Relaxed structures from a DFT study of these cases:
- an As dangling bond (backed by two Ga and one In) with S in place of the As near the interface of Al2O3 on In0.5Ga0.5As(110)
- an As dangling bond (backed by two Ga and one In) near the interface of Al2O3 on In0.5Ga0.5As(110)

They can include metastable forms and reference structures, such as a clean host or a free molecule. Learned potentials proposed many of the starting structures, and made any amorphous part.

A periodic cell (Al60As53Ga30H3In24O90S), relaxed in HSE06:
261
Lattice="11.849 0 0 0 12.4576 0 0.4713 -0.3127 30.4117" pbc="T T T"
As 1.636 4.12 0.181
As 1.621 8.219 0.215
As 7.367 8.265 0.193
As 1.624 12.423 0.335
As 7.816 4.144 0.44
Ga 3.09 6.177 0.512
Ga 9.081 1.915 0.651
Ga 8.907 6.459 0.669
Ga 8.954 10.037 0.724
As 7.751 12.286 0.835
Ga 2.738 2.083 0.907
Ga 2.719 10.286 0.871
H 8.566 12.296 2.114
In 0.218 4.116 2.391
In 6.116 4.148 2.513
In 0.273 8.205 2.464
In 6.065 8.197 2.481
In 0.165 12.347 2.521
As 4.457 2.1 2.649
As 4.442 6.15 2.602
As 10.436 6.187 2.579
As 4.41 10.239 2.648
As 10.483 2.018 2.653
As 10.449 10.229 2.657
In 5.843 12.382 2.709
As 1.683 4.091 4.609
As 7.649 4.075 4.645
As 1.732 8.191 4.647
As 7.618 8.213 4.611
Ga 3.058 2.026 4.723
Ga 8.993 1.989 4.676
Ga 3.123 6.126 4.683
Ga 9.024 6.158 4.653
Ga 3.065 10.28 4.735
Ga 8.986 10.284 4.673
As 1.717 12.371 4.655
As 7.59 12.371 4.69
In 6.056 4.053 6.747
In 11.945 4.055 6.698
As 10.354 6.131 6.742
In 6.042 8.197 6.717
In 11.947 8.206 6.692
As 10.358 10.291 6.729
In 0.109 12.366 6.726
As 4.434 1.99 6.787
As 10.351 1.974 6.758
As 4.452 6.118 6.759
As 4.452 10.281 6.778
In 6.032 12.371 6.8
Ga 3.036 1.982 8.848
As 1.659 4.046 8.81
Ga 3.045 6.115 8.797
Ga 8.992 6.12 8.828
As 1.678 8.197 8.783
As 7.63 8.199 8.806
Ga 3.051 10.271 8.827
Ga 8.993 10.283 8.8
As 1.681 12.352 8.823
Ga 8.995 1.968 8.856
As 7.624 4.039 8.854
As 7.619 12.356 8.874
As 4.435 6.099 10.838
In 5.991 -0.1 10.938
In 11.953 -0.108 10.92
As 4.399 1.964 10.928
In 6.014 4.015 10.939
In 11.939 4.021 10.921
As 10.347 6.104 10.912
In 6.02 8.176 10.878
In 11.941 8.195 10.869
As 4.434 10.254 10.881
As 10.338 10.275 10.869
As 10.329 1.954 10.961
Ga 3.086 6.1 12.892
As 1.705 8.174 12.928
Ga 8.866 10.286 12.866
Ga 8.926 1.934 13.043
As 1.722 4.028 12.984
Ga 8.916 6.06 12.951
As 7.571 8.153 12.981
Ga 3.114 10.246 12.972
As 1.746 12.322 12.983
As 7.511 -0.105 13.061
Ga 3.106 1.965 13.057
As 7.539 4.009 13.077
In 11.764 8.148 14.844
As 10.245 10.234 14.851
In 11.86 12.268 14.929
As 10.287 6.004 14.997
As 4.348 6.091 15.005
As 10.424 1.956 15.051
In 11.991 4.019 15.064
In 5.979 8.139 15.085
As 4.492 10.274 15.053
As 4.482 1.991 15.194
In 6.057 4.083 15.286
In 6.162 -0.075 15.365
Ga 2.531 6.351 16.669
Ga 2.757 9.945 16.767
Ga 8.928 10.234 16.927
Ga 2.825 1.962 17.029
Ga 8.893 5.925 17.043
As 1.685 12.231 16.959
As 1.06 8.216 17.095
S 7.64 4.032 17.246
As 7.568 8.05 17.19
As 1.453 4.153 17.334
Ga 9.667 1.58 17.384
As 7.782 -0.059 17.465
H 3.487 9.513 18.216
O 3.523 6.678 18.26
O 10.359 9.999 18.28
O 10.673 2.818 18.48
O 9.923 5.532 18.82
O 10.56 0.488 18.948
O 3.409 1.482 18.902
Al 11.282 4.424 19.047
O 4.942 4.128 19.062
Al 11.037 11.337 19.19
Al 2.131 0.161 19.304
Al 3.8 5.386 19.393
Al 3.864 8.013 19.377
Al 7.066 8.489 19.627
O 5.261 9.116 19.588
Al 9.764 9.14 19.73
O 8.085 9.912 19.693
O 0.828 11.207 19.764
O 8.797 7.7 19.861
Al 11.184 1.842 19.956
Al 4.025 2.763 19.959
O 6.302 11.623 20.083
Al 6.253 4.089 20.249
O 2.785 4.161 20.212
Al 8.999 6.064 20.234
O 3.257 11.298 20.216
O 1.12 1.396 20.257
O 5.947 2.365 20.348
O 2.302 8.403 20.31
O 0.709 5.764 20.402
O 4.561 6.652 20.398
Al 4.914 10.654 20.384
O 7.348 5.445 20.496
Al 1.938 10.13 20.535
Al 6.342 0.752 20.73
O 10.99 3.637 20.722
O 11.302 8.589 20.672
O 10.107 10.797 20.747
Al 8.108 11.25 20.756
Al 0.814 7.446 20.877
O 8.073 0.587 21.083
O 6.743 7.99 21.397
Al 1.651 4.673 21.46
Al 5.919 6.386 21.529
O 10.681 1.21 21.649
O 3.568 2.192 21.641
Al 1.881 1.84 21.777
O 5.404 4.572 21.794
O 9.846 5.97 21.847
Al 11.214 9.993 21.963
O 5.284 0.475 22.063
O 1.225 10.003 22.147
O 5.013 10.239 22.14
Al 9.034 1.455 22.219
Al 10.25 4.248 22.218
O 7.779 10.538 22.393
O 1.16 3.248 22.5
O 8.791 3.186 22.594
Al 6.493 9.289 22.551
O 2.62 5.491 22.686
O 0.589 7.136 22.698
O 1.438 0.549 22.934
Al 11.494 0.462 23.031
Al 4.843 2.03 22.96
Al 10.652 7.199 22.98
O 5.19 6.634 23.113
O 10.445 8.928 23.173
Al 4.792 11.676 23.244
Al 4.32 5.072 23.256
O 11.068 11.286 23.285
O 8.964 0.485 23.697
O 11.166 4.436 23.698
Al 1.986 9.712 23.712
O 2.913 8.233 23.822
O 6.481 2.035 23.865
Al 1.981 6.671 23.894
Al 7.982 11.436 23.944
O 4.302 3.472 24.001
O 4.112 0.796 24.126
Al 7.644 3.357 24.09
O 3.207 10.972 24.122
O 6.169 8.751 24.173
O 6.287 11.758 24.194
O 11.201 1.609 24.329
Al 0.495 3.039 24.271
Al 4.549 7.675 24.373
Al 2.374 0.593 24.46
O 6.976 4.804 24.634
O 10.148 6.751 24.604
Al 10.741 10.083 24.587
O 2.087 2.274 24.927
O 3.611 6.067 24.873
O 0.718 9.731 24.904
O 8.894 10.332 24.947
Al 6.064 0.764 25.237
Al 9.541 1.331 25.209
Al 11.261 5.38 25.241
O 8.855 2.965 25.336
O 0.929 6.44 25.376
Al 3.716 2.834 25.533
O 12.114 3.879 25.831
O 7.755 0.534 25.942
Al 6.571 8.527 25.892
O 2.071 -0.148 26.026
Al 3.328 11.068 25.966
O 7.55 7.04 26.069
Al 9.299 7.064 26.139
O 4.84 8.192 26.098
O 5.029 1.838 26.307
Al 6.876 5.339 26.27
O 4.935 11.469 26.297
O 10.794 10.342 26.365
Al 3.8 5.652 26.601
O 3.012 4.025 26.7
O 10.229 5.684 26.74
O 2.535 9.744 26.811
Al 0.671 9.976 26.761
Al 9.005 10.128 26.77
O 10.124 1.46 26.857
O 7.16 9.844 26.902
O 5.388 5.462 27.037
Al 9.009 3.082 27.141
Al 1.204 6.85 27.125
Al 1.344 3.702 27.22
O 9.472 8.4 27.269
O 2.921 6.996 27.411
O 7.747 4.33 27.47
Al 3.762 8.596 27.483
O 12.172 8.306 27.576
Al 7.939 0.371 27.706
Al 5.773 10.753 27.666
Al 1.775 0.361 27.795
O 0.963 2.016 27.805
O 0.77 5.298 27.93
O 0.517 11.497 27.946
O 9.095 11.501 27.957
Al 4.972 1.231 28.055
O 3.404 0.578 28.244
Al 11.105 1.891 28.235
O 6.301 -0.098 28.264
O 8.076 2.014 28.261
O 10.422 3.542 28.302
Al 10.883 5.241 28.329
O 4.77 9.588 28.457
Al 10.683 8.278 28.608
Al 6.975 3.334 28.839
Al 10.741 11.51 28.77
O 5.456 2.588 28.989
O 10.526 6.628 29.336
O 10.708 0.739 29.488
O 10.589 9.839 29.476
H 4.632 5.87 29.77

A periodic cell (Al60As53Ga30H3In24O90S), relaxed in HSE06:
261
Lattice="11.849 0 0 0 12.4576 0 0.4713 -0.3127 30.4117" pbc="T T T"
As 1.648 4.134 0.166
As 1.626 8.233 0.205
As 7.365 8.262 0.189
As 1.633 12.442 0.321
As 7.811 4.137 0.432
Ga 3.096 6.195 0.503
Ga 9.075 1.905 0.647
Ga 8.903 6.451 0.661
Ga 8.955 10.025 0.724
Ga 2.726 10.301 0.848
As 7.751 12.278 0.831
Ga 2.756 2.101 0.892
H 8.571 12.29 2.108
In 0.228 4.133 2.374
In 6.121 4.167 2.508
In 0.278 8.219 2.454
In 6.069 8.214 2.478
In 0.174 12.365 2.506
As 10.492 2.035 2.633
As 4.466 2.119 2.641
As 4.447 6.169 2.594
As 10.442 6.2 2.566
As 10.459 10.245 2.647
As 4.417 10.258 2.625
In 5.85 12.4 2.702
As 1.694 4.12 4.593
As 7.661 4.107 4.632
Ga 9.037 6.187 4.643
As 1.739 8.219 4.636
As 7.634 8.243 4.599
As 1.728 12.4 4.639
Ga 9.005 2.019 4.653
Ga 3.068 2.055 4.712
Ga 3.131 6.156 4.673
Ga 3.074 10.308 4.709
Ga 8.999 10.315 4.663
As 7.603 12.402 4.676
In 0.124 -0.05 6.71
As 10.368 2.016 6.725
In 0.113 4.097 6.683
In 6.067 4.096 6.731
As 4.465 6.161 6.746
As 10.369 6.171 6.732
In 0.112 8.246 6.687
In 6.06 8.237 6.704
As 4.469 10.32 6.742
As 10.374 10.332 6.719
In 6.047 -0.047 6.786
As 4.45 2.031 6.773
As 1.704 -0.054 8.802
Ga 3.06 2.033 8.838
Ga 9.011 2.022 8.812
As 1.686 4.101 8.79
As 7.64 4.092 8.833
Ga 3.061 6.174 8.785
Ga 9.009 6.173 8.819
As 1.694 8.252 8.776
As 7.648 8.251 8.792
Ga 3.072 10.324 8.784
Ga 9.013 10.334 8.791
As 7.64 -0.05 8.854
As 4.449 6.17 10.831
As 4.456 10.322 10.825
In 6.019 -0.039 10.924
In 11.975 -0.049 10.897
As 4.424 2.024 10.922
As 10.364 2.022 10.89
In 6.028 4.09 10.913
In 11.969 4.088 10.898
As 10.375 6.169 10.901
In 6.04 8.241 10.864
In 11.97 8.254 10.876
As 10.362 10.332 10.86
Ga 8.958 2.03 12.944
Ga 3.113 6.168 12.897
As 1.733 8.245 12.939
Ga 3.128 10.326 12.899
Ga 8.893 10.356 12.858
As 1.731 -0.069 12.98
As 7.56 -0.014 13.03
Ga 3.117 2.014 13.045
As 1.756 4.094 12.96
As 7.588 4.107 13.029
Ga 8.974 6.167 12.96
As 7.592 8.229 12.969
In 11.811 -0.09 14.923
As 10.418 2.083 14.939
In 11.884 8.298 14.948
As 10.249 10.299 14.867
As 4.557 10.38 14.909
In 12.029 4.108 15.033
As 4.387 6.136 15.017
As 10.376 6.137 15.013
In 5.984 8.21 15.062
As 4.477 2.024 15.193
In 6.072 4.088 15.194
In 6.208 -0.012 15.333
Ga 2.587 6.443 16.703
Ga 2.965 10.256 16.744
As 1.621 -0.1 16.922
Ga 8.93 10.298 16.949
Ga 2.804 2.023 17.035
Ga 8.954 5.97 17.025
As 1.314 8.446 17.145
Ga 9.391 1.976 17.17
S 7.753 3.98 17.165
As 7.561 8.064 17.178
As 1.458 4.231 17.329
As 7.792 0.048 17.458
H 3.879 10.302 18.039
O 3.568 6.644 18.329
O 10.334 9.978 18.295
O 10.645 2.787 18.409
O 9.927 5.527 18.804
O 3.391 1.454 18.895
Al 11.255 4.371 19.005
O 10.453 0.43 19.09
O 4.981 4.063 19.099
Al 10.996 11.319 19.225
Al 2.091 0.141 19.289
Al 3.805 5.289 19.397
Al 3.871 7.857 19.566
Al 7.045 8.441 19.619
O 5.176 9.033 19.586
Al 9.746 9.097 19.735
O 8.054 9.871 19.683
O 0.809 11.166 19.734
Al 11.12 1.793 19.929
O 8.772 7.656 19.87
Al 4.029 2.687 19.981
O 6.274 11.561 20.066
O 1.084 1.369 20.246
O 2.792 4.088 20.221
Al 9 6.02 20.236
Al 6.251 4.016 20.333
O 2.315 8.379 20.346
Al 4.863 10.615 20.342
O 3.212 11.291 20.259
O 5.936 2.297 20.386
O 0.745 5.733 20.43
O 7.353 5.38 20.512
O 4.542 6.507 20.5
Al 1.907 10.113 20.546
Al 6.322 0.676 20.744
O 10.929 3.601 20.677
O 11.293 8.531 20.678
O 10.073 10.712 20.777
Al 8.105 11.193 20.767
Al 0.81 7.407 20.909
O 8.045 0.518 21.115
O 6.707 7.94 21.389
Al 1.67 4.628 21.474
Al 5.948 6.309 21.587
O 10.665 1.217 21.695
O 3.542 2.137 21.659
Al 1.844 1.796 21.769
O 9.843 5.921 21.847
O 5.448 4.494 21.875
Al 11.19 9.935 21.98
O 5.251 0.414 22.067
O 4.984 10.185 22.11
Al 9.009 1.408 22.233
Al 10.231 4.187 22.21
O 1.198 9.955 22.155
O 7.758 10.478 22.396
O 1.132 3.212 22.496
Al 6.46 9.247 22.544
O 8.753 3.143 22.598
O 2.629 5.437 22.711
O 0.582 7.092 22.722
O 1.411 0.512 22.942
Al 11.465 0.423 23.049
Al 4.822 1.97 22.977
Al 10.641 7.145 22.99
O 5.203 6.58 23.156
O 10.429 8.873 23.189
Al 4.764 11.611 23.233
Al 4.326 5.02 23.307
O 11.047 11.239 23.292
O 8.945 0.434 23.71
O 11.136 4.381 23.701
Al 1.969 9.659 23.719
O 2.9 8.18 23.826
O 6.454 1.969 23.877
Al 1.973 6.617 23.911
Al 7.959 11.385 23.947
O 4.282 3.414 24.025
O 4.091 0.736 24.142
Al 7.605 3.299 24.1
O 3.201 10.905 24.125
O 6.142 8.718 24.172
O 6.26 11.692 24.185
Al 0.47 2.993 24.279
O 11.187 1.556 24.364
Al 4.535 7.636 24.389
Al 2.347 0.564 24.465
O 6.937 4.748 24.649
O 10.125 6.698 24.607
Al 10.723 10.04 24.595
O 2.066 2.24 24.938
O 3.602 6.023 24.896
O 0.7 9.684 24.911
O 8.874 10.281 24.951
Al 9.514 1.282 25.22
Al 11.238 5.332 25.245
Al 6.013 0.679 25.256
O 8.825 2.916 25.342
O 0.91 6.392 25.382
Al 3.696 2.789 25.557
O 12.093 3.838 25.838
Al 6.556 8.495 25.89
O 2.054 -0.19 26.025
O 7.721 0.473 25.95
Al 3.322 11.037 25.964
O 7.53 7.002 26.065
Al 9.279 7.024 26.141
O 4.825 8.161 26.109
O 5.011 1.799 26.322
Al 6.853 5.302 26.279
O 4.93 11.461 26.296
O 10.778 10.313 26.371
Al 3.784 5.612 26.626
O 2.994 3.986 26.719
O 10.206 5.644 26.745
O 2.525 9.714 26.811
Al 0.659 9.944 26.764
Al 8.987 10.094 26.774
O 10.09 1.414 26.87
O 7.141 9.81 26.905
Al 8.984 3.042 27.146
O 5.373 5.431 27.062
Al 1.185 6.813 27.128
Al 1.323 3.667 27.23
O 9.456 8.363 27.267
O 2.901 6.963 27.419
O 7.729 4.296 27.476
Al 3.743 8.565 27.493
O 12.157 8.272 27.575
Al 7.921 0.336 27.712
Al 5.76 10.726 27.67
Al 1.76 0.324 27.801
O 0.945 1.979 27.808
O 0.748 5.264 27.935
O 0.505 11.46 27.949
O 9.076 11.463 27.964
Al 4.959 1.199 28.067
O 3.392 0.541 28.238
Al 11.087 1.854 28.233
O 6.285 -0.132 28.281
O 8.048 1.981 28.267
O 10.404 3.503 28.302
Al 10.861 5.204 28.333
O 4.749 9.569 28.458
Al 10.667 8.247 28.606
Al 6.954 3.306 28.846
Al 10.726 11.478 28.767
O 5.435 2.556 29.007
O 10.512 6.598 29.335
O 10.698 0.704 29.489
O 10.582 9.808 29.473
H 4.642 5.89 29.764

A periodic cell (Al60As53Ga30H3In24O90S, charge +2), relaxed in HSE06:
261
Lattice="11.849 0 0 0 12.4576 0 0.4713 -0.3127 30.4117" pbc="T T T"
As 1.612 4.128 0.18
As 1.605 8.223 0.219
As 7.343 8.273 0.183
As 1.6 12.423 0.338
As 7.804 4.152 0.431
Ga 3.069 6.174 0.513
Ga 9.068 1.92 0.634
Ga 8.89 6.469 0.651
Ga 8.934 10.042 0.712
As 7.737 12.292 0.833
Ga 2.711 2.085 0.899
Ga 2.696 10.291 0.875
H 8.557 12.304 2.111
In 0.19 4.122 2.382
In 6.102 4.15 2.49
In 0.253 8.208 2.456
In 6.048 8.198 2.466
In 0.14 12.348 2.514
As 4.437 2.106 2.643
As 4.421 6.154 2.604
As 10.413 6.197 2.575
As 10.462 2.024 2.652
As 4.393 10.244 2.652
As 10.425 10.233 2.656
In 5.826 12.387 2.688
As 1.662 4.092 4.6
As 7.627 4.077 4.634
Ga 9.005 6.154 4.641
As 1.713 8.194 4.643
As 7.597 8.214 4.605
Ga 3.04 2.023 4.708
Ga 8.973 1.985 4.667
Ga 3.103 6.121 4.677
Ga 3.047 10.277 4.728
Ga 8.966 10.281 4.666
As 1.697 12.373 4.651
As 7.569 12.371 4.681
In 6.04 4.046 6.729
In 11.928 4.05 6.685
As 10.335 6.131 6.737
In 6.028 8.189 6.705
In 11.933 8.199 6.682
As 10.338 10.289 6.729
In 11.943 12.358 6.716
As 4.415 1.99 6.778
As 10.333 1.973 6.757
As 4.433 6.117 6.758
As 4.435 10.278 6.777
In 6.012 12.367 6.782
Ga 3.024 1.963 8.837
As 1.645 4.031 8.799
As 7.604 4.028 8.844
Ga 3.034 6.093 8.796
Ga 8.98 6.099 8.819
As 1.665 8.181 8.775
As 7.611 8.184 8.801
Ga 3.039 10.247 8.821
Ga 8.979 10.26 8.795
As 1.669 12.337 8.813
Ga 8.979 1.95 8.852
As 7.607 12.341 8.857
As 4.416 6.083 10.847
As 4.386 1.952 10.921
In 6.008 3.995 10.931
In 11.933 4.001 10.91
As 10.336 6.084 10.905
In 6.01 8.15 10.874
In 11.937 8.161 10.86
As 4.422 10.238 10.876
As 10.336 10.252 10.86
In 5.975 12.339 10.915
In 11.951 12.32 10.913
As 10.329 1.931 10.956
Ga 3.089 6.044 12.916
As 1.701 8.134 12.918
Ga 8.866 10.23 12.855
Ga 8.917 1.906 13.032
As 1.7 3.986 12.982
Ga 8.925 6.025 12.951
As 7.567 8.116 12.973
Ga 3.101 10.199 12.963
As 1.744 12.295 12.973
As 7.521 12.316 13.023
Ga 3.102 1.936 13.05
As 7.538 3.983 13.07
As 10.261 10.21 14.829
In 11.782 8.1 14.853
As 4.376 6.044 15.016
As 10.285 5.977 15.004
As 4.466 10.197 15.042
In 11.891 12.222 14.951
As 10.426 1.896 15.051
In 11.988 3.996 15.091
In 6.002 8.089 15.086
As 4.472 1.986 15.189
In 6.053 -0.133 15.263
In 6.104 4.031 15.302
Ga 2.562 6.323 16.679
Ga 2.745 9.932 16.786
Ga 8.969 10.08 16.918
Ga 2.829 1.97 17.046
As 1.701 12.227 16.966
Ga 8.942 5.862 17.084
As 1.07 8.186 17.097
As 7.888 -0.136 17.184
S 7.732 3.921 17.244
As 7.572 7.972 17.205
As 1.47 4.152 17.335
Ga 9.738 1.668 17.439
H 3.502 9.525 18.206
O 3.545 6.683 18.263
O 10.374 10.012 18.276
O 10.762 2.867 18.502
O 9.942 5.545 18.841
O 3.414 1.495 18.899
O 10.524 0.529 18.951
O 4.971 4.139 19.07
Al 11.346 4.493 19.135
Al 11.035 11.37 19.185
Al 2.142 0.17 19.32
Al 3.834 5.399 19.407
Al 3.88 8.023 19.383
Al 7.078 8.51 19.638
O 5.28 9.137 19.561
Al 9.782 9.156 19.737
O 8.094 9.946 19.663
O 0.826 11.227 19.76
O 8.806 7.724 19.863
Al 11.198 1.872 19.992
Al 4.037 2.774 19.966
O 6.317 11.683 19.988
O 2.798 4.18 20.206
O 3.261 11.303 20.189
O 1.127 1.406 20.264
Al 6.264 4.095 20.282
Al 9.001 6.087 20.25
O 2.3 8.404 20.289
Al 4.939 10.692 20.346
O 5.96 2.372 20.354
O 0.682 5.739 20.371
O 4.577 6.676 20.404
O 7.354 5.461 20.489
Al 1.94 10.135 20.527
O 11.318 8.604 20.653
O 10.114 10.81 20.739
Al 6.347 0.763 20.754
O 10.972 3.643 20.756
Al 8.14 11.256 20.77
Al 0.81 7.441 20.861
O 8.084 0.592 21.076
O 6.754 8.008 21.395
Al 1.664 4.676 21.468
Al 5.928 6.403 21.54
O 3.573 2.202 21.64
O 10.681 1.21 21.655
Al 1.887 1.847 21.792
O 5.412 4.59 21.801
O 9.842 5.981 21.855
O 5.267 0.462 22.05
Al 11.23 10.002 21.964
O 1.236 10.01 22.141
O 5.03 10.256 22.094
Al 9.034 1.461 22.23
Al 10.224 4.256 22.247
O 7.784 10.552 22.387
O 1.163 3.26 22.501
O 8.771 3.188 22.604
Al 6.493 9.306 22.551
O 2.634 5.504 22.677
O 0.59 7.117 22.672
O 1.438 0.557 22.942
Al 11.493 0.468 23.044
Al 4.839 2.022 22.975
Al 10.656 7.201 22.99
O 5.199 6.647 23.119
O 10.456 8.931 23.158
Al 4.78 11.664 23.233
Al 4.334 5.082 23.274
O 11.071 11.288 23.28
O 8.967 0.485 23.7
O 11.16 4.445 23.709
Al 1.99 9.713 23.714
O 2.909 8.231 23.811
O 6.467 2.012 23.867
Al 1.985 6.671 23.893
O 4.299 3.474 24.001
Al 7.976 11.445 23.959
O 4.104 0.785 24.123
Al 7.613 3.343 24.106
O 3.228 10.949 24.121
O 6.159 8.771 24.167
O 6.275 11.74 24.176
O 11.197 1.619 24.335
Al 0.488 3.051 24.282
Al 4.546 7.688 24.372
Al 2.367 0.619 24.47
O 6.942 4.795 24.638
O 10.148 6.764 24.609
Al 10.739 10.085 24.584
O 2.085 2.295 24.931
O 3.614 6.071 24.873
O 0.715 9.733 24.899
O 8.892 10.322 24.939
Al 9.532 1.333 25.216
Al 6.017 0.714 25.264
O 8.837 2.963 25.34
Al 11.258 5.391 25.252
O 0.928 6.449 25.371
Al 3.715 2.858 25.546
O 12.107 3.89 25.841
O 7.738 0.507 25.936
Al 6.569 8.541 25.886
O 2.073 -0.141 26.021
Al 3.341 11.083 25.961
O 7.545 7.049 26.057
Al 9.292 7.076 26.142
O 4.836 8.208 26.093
O 5.011 1.845 26.314
Al 6.865 5.351 26.27
O 4.947 11.527 26.288
O 10.792 10.355 26.36
Al 3.797 5.668 26.609
O 3.006 4.043 26.71
O 10.222 5.697 26.745
O 2.537 9.763 26.802
Al 0.67 9.99 26.756
Al 9.002 10.139 26.768
O 10.112 1.463 26.863
O 7.154 9.86 26.894
Al 8.998 3.093 27.144
O 5.383 5.482 27.05
Al 1.199 6.864 27.123
Al 1.338 3.716 27.229
O 9.466 8.412 27.273
O 2.915 7.015 27.411
O 7.739 4.343 27.47
Al 3.758 8.612 27.475
O 12.17 8.32 27.577
Al 7.933 0.379 27.703
Al 5.774 10.775 27.663
Al 1.769 0.372 27.788
O 0.957 2.025 27.806
O 0.763 5.315 27.934
O 0.512 11.511 27.945
O 9.091 11.508 27.96
Al 4.959 1.243 28.065
Al 11.098 1.902 28.235
O 6.296 -0.083 28.274
O 3.394 0.579 28.259
O 8.059 2.025 28.254
O 10.413 3.552 28.305
Al 10.876 5.252 28.332
O 4.76 9.617 28.442
Al 10.68 8.29 28.607
Al 6.957 3.346 28.828
Al 10.735 11.52 28.77
O 5.438 2.602 28.997
O 10.514 6.639 29.342
O 10.696 0.752 29.494
O 10.582 9.849 29.483
H 4.617 5.876 29.779
